Simulation summary

When a 2D sheet of monoclinic W2S3Se [Cm] (1L nanosheet) is calculated with PBE+D3(BJ), the harmonic mean of the directional hole effective masses is 0.436 m_0.